[PBEsol on r2SCAN+rVV10 geometries] short-circuited Mo(110)/Pca2_1-ZrO₂(001)/Mo(110) heterostructure, 8 cation planes thick, bcc Mo strained to fit the film, abrupt single-domain model, polarization counted from cubic fluorite, with 1/2 O added and 1/2 H added for each outermost cation at its top interface, polarized toward the top interface (remark: not checked against measurements): internal electric field along the film normal (positive along the polarization) = -0.3 MV/cm
[LDA on r2SCAN+rVV10 geometries] a shorted capacitor of polar (Pca21) Hf0.5Zr0.5O2 (001) between W(110) electrodes, 8 cation planes thick, ordered alloy, bcc W strained to fit the film, abrupt single-domain model, polarization counted from cubic fluorite, with 1/2 O added for each outermost cation at its top interface, polarized away from the top interface (remark: not checked against measurements): internal electric field along the film normal (positive along the polarization) = 2.0 MV/cm